Calculated properties

compound & space group & system & functional & remark & result \\
\hline
Ni$_6$CaAs$_4$ & P$\bar{6}$m2, no. 187 & substitutional copper impurity at the nickel site (11-fold site), 1-in-18 replacement & r²SCAN & - & a-axis length 6.829 Å; lattice parameter c 3.736 Å; average bond length at the dopant site (11 nearest neighbors) 2.647 Å; volume change per atom 0.758 % \\
YFeC & P42/mmc & Lu substituting for Y, 1 in 8 & HISS & - & N(E) within ~0.4 eV of E$_F$ 0.215 states/eV per atom; spin polarization P close to the Fermi level 20.89 %; total spin moment per cell 23.04 μB; maximum atom-resolved spin moment 2.740 μB \\
Bi$_4$In$_2$Ba$_3$ & C2/m, no. 12 & - & r²SCAN & - & average distance between Bi and its 3 nearest neighbours 3.171 Å \\
WSnS4 & Cm & Fe substituting for W, 1 in 6 & r²SCAN & - & N(E) within ~0.4 eV of E$_F$ 0.284 states/eV per atom; spin polarization P close to the Fermi level 0.58 %; total spin moment per cell 0.417 μB; maximum atom-resolved spin moment 1.907 μB \\
InGa3Al4N8 & P1 & - & SCAN+rVV10 & - & calculated maximum gap around the Fermi energy 2.297 eV; calculated occupied-unoccupied gap 2.297 eV \\
In$_3$Hf$_2$Mg(100) & Cmmm, no. 65 & 4.2 Å thin film & HSE06 & - & vacuum work function 3.87 eV \\
La2Rh2In & Cmce & - & SevenNet-l3i5 (machine-learned potential) & doubtful: it relaxed to a cell whose proportions differ from the given one's by over 8% & elastic Debye temperature θ$_D$ 151.7 K \\
AlCoTi(10$\bar{1}$0) & P6$_3$/mmc, no. 194 & 3.6 Å thin film & SevenNet-l3i5 (machine-learned potential) & - & specific surface energy 2.10 J/m^2 \\
SnAgPt$_6$ & P4/mmm, no. 123 & neutral platinum on the tin site, 32 atoms/cell & PBEsol & - & N(E) within ~0.4 eV of E$_F$ 0.906 states/eV per atom \\
In$_2$AuBaGe(100) & I4mm, no. 107 & 4.7 Å thin film & PBEsol & - & specific surface energy 0.73 J/m^2 \\
Ni$_4$Pd$_5$(001) & Immm, no. 71 & 10.8 Å thin film & r²SCAN & - & average nearest-neighbor distance ⟨d$_{NN}$⟩ 2.561 Å; film thickness (nucleus to nucleus) 9.465 Å; shortest nearest-neighbor distance 2.510 Å \\
alpha-PbO2-type tin dioxide & Pbcn, no. 60 & substitutional phosphorus impurity at the tin site, 1-in-8 replacement & r²SCAN & - & a-axis length 4.688 Å; lattice constant b 5.675 Å; lattice parameter c 5.188 Å; average bond length at the dopant site (6 nearest neighbors) 1.778 Å; volume change per atom -3.091 % \\
InTeS & Cmcm, no. 63 & substitutional phosphorus impurity at the tellurium site, 1-in-12 replacement & PET-OMAD-S (machine-learned potential) & - & ΔE$_{sub}$ 0.56 eV \\
AlCuPt$_2$(100) & I4/mmm, no. 139 & 9.9 Å thin film & HSE06 & - & calculated band gap 0.00 eV \\
MgBaGe & P4/nmm, no. 129 & - & LDA & - & N(E) within ~0.4 eV of E$_F$ 0.191 states/eV per atom \\
AlPt$_2$Ti & P4/mmm, no. 123 & neutral aluminum monovacancy, 32 atoms/cell & SCAN+rVV10 & - & N(E) within ~0.4 eV of E$_F$ 0.620 states/eV per atom \\
LaBSiO$_5$ stillwellite & P3$_1$, no. 144 & neutral interstitial silicon, 24-atom host supercell, chemical potentials taken from the elemental phases & LAK & doubtful: it includes the strain energy of another functional's geometry & defect formation energy 6.29 eV \\
cubic antiperovskite SnBa$_3$N & - & - & r²SCAN+D3(BJ) & - & N(E) within ~0.4 eV of E$_F$ 1.168 states/eV per atom \\
BiPd$_6$Ca & P4/mmm, no. 123 & substitutional zirconium impurity at the calcium site, 1-in-4 replacement & PBEsol & - & a-axis length 4.047 Å; lattice parameter c 8.074 Å; average bond length at the dopant site (12 nearest neighbors) 2.809 Å; volume change per atom -0.815 % \\
ZnRu$_3$Si$_2$(110) & P4/mmm, no. 123 & 8.2 Å thin film & vdW-DF-C09 & doubtful: it includes the strain energy of another functional's geometry & specific surface energy 2.55 J/m^2 \\
Ba3MnN3 & P63/m & (0001) surface, 5.4 Å film & r²SCAN & - & vacuum work function 2.31 eV \\
Y$_2$O$_2$BrI & P4mm, no. 99 & neutral bromine monovacancy, 48-atom host supercell, chemical potentials taken from the elemental phases & r²SCAN+D3(BJ) & - & defect formation energy 4.65 eV \\
AgLa$_6$Mg$_5$(010) & Cmmm, no. 65 & 16.5 Å thin film & BEEF-vdW & - & calculated band gap 0.00 eV \\
Ag$_5$Se$_2$S(100) & Imm2, no. 44 & 10.9 Å thin film & LDA & doubtful: the cells may differ in a second way, such as a distortion that only some of them made, so their differences needn't come from the stated change & vacuum work function 5.49 eV \\
RbAg3Se2 & C2/m & - & MACE-MPA-0 (machine-learned potential) & - & formation enthalpy -0.44 eV atom⁻¹ \\
Al$_3$NP$_2$ & P$\bar{4}$m2, no. 115 & substitutional silicon impurity at the phosphorus site (site 3 of 3), 1-in-16 replacement & HISS & - & calculated occupied-unoccupied gap 0.000 eV; maximum atom-resolved spin moment 0.322 μB \\
CuV$_5$ & C2/m, no. 12 & substitutional silver impurity at the copper site, 1-in-4 replacement & MS-B86bl & - & N(E) within ~0.4 eV of E$_F$ 1.119 states/eV per atom \\
Ni$_3$Pd$_2$Co$_2$(11$\bar{2}$0) & R3m, no. 160 & 5.1 Å thin film & r²SCAN & doubtful & N(E) within ~0.2 eV of E$_F$ 0.794 states/eV per atom \\
Nb$_3$TiSi$_2$ & Fmm2, no. 42 & - & PET-OMat-S (machine-learned potential) & - & transverse sound velocity v$_t$ of the polycrystalline aggregate 3.710 km/s; elastic Debye temperature θ$_D$ 485.0 K \\
TiDyGe & - & (001) slab, thickness ~8 Å, Lu replacing the outermost Dy atoms & LDA (VWN) & - & calculated band gap 0.00 eV \\
PtCoRh$_2$La$_6$ & R3, no. 146 & - & r²SCAN & - & N(E) within ~0.4 eV of E$_F$ 0.713 states/eV per atom \\
YSc5P6 & C2/m & (010) surface, 5.6 Å film & PET-MAD-S 1.6 (machine-learned potential) & - & specific surface energy 1.80 J/m^2 \\